We ran PBE+D3(BJ) on magnesium germanium nitride (space group P6̄m2, #187) (remark: doubtful) and found that its DOS within ~0.2 eV of E_F is 0.071 states/eV per atom.